First-principles data

crystal; symmetry; theory; remark; calculated band gap [eV]
BiSrO3; R3, #146; HSE06; -; 2.9
AlPd4Ca2Ge3; P-4m2, #115; r2SCAN; -; 0.0
AuAgPdBa; R3m, #160; r2SCAN; -; 0.0
TiKBr3; P1, #1; HSE06; -; 2.6
PuAuTlTe3; Cmcm, #63; r2SCAN+rVV10; -; 0.1
ScPdNdTe3; P21/m, #11; HSE06; 4f levels left out; 0.0
CdInPSe; R3m; GW (G0W0@r2SCAN); -; 1.5
Ir3RhSr2As4; P-4m2, #115; HSE06; -; 0.0
KNaCmF6; P-3; HSE06; -; 2.1
TlPuO6Se; P1, #1; HSE06; -; 2.5
C11H10ClNO3; P21, #4; HSE06; -; 3.7
InSrF5; C2/c, #15; HSE06; -; 6.8
BiTl3Sb2Te6; C2/m, #12; HSE06; -; 0.4
AcUPu2O8; Pmmm; HSE06; -; 1.3
Rb2HPO3; Pnma; r2SCAN; -; 5.8
CrHBr4; C2/c; HSE06; -; 3.0
C11H10N4O; Aea2; r2SCAN+rVV10; -; 3.4
CrNaGeSe3; P21/m, #11; HSE06; -; 1.2
SnAl3Cu4La2; P-4m2, #115; r2SCAN; -; 0.0
Li4DyHo3S8; R-3m; HSE06; 4f levels left out; 2.9
NaAgS2O3·H2O; Pc, #7; r2SCAN; -; 2.4
V3Mg2Cu2KO12; C2/c, #15; r2SCAN+U; -; 1.9
AgCuIn2Te2Se2; C2; HSE06; -; 0.8
Pd5Mn2Sb; Pbam, #55; r2SCAN; -; 0.0